First-principles data

HISS run on oxygen vacancy near the interface between nitrided SiO₂ and the polar faces of 4H-SiC, 2.3 Å into the amorphous SiO2 from interface 1, the Si face, (0001), of 4H-SiC against nitrided SiO2, total charge 0, reaction: among the atoms of Si-Si + HF, a step that breaks Si-Si and F-H and forms Si-H, Si-H and Si-F (remark: one path at one site in one model; not checked against measurements) finished: initial-state energy relative to the isolated neutral site and gas-phase HF = 0.21 eV, EFS relative to neutral site + HF(g) = 0.25 eV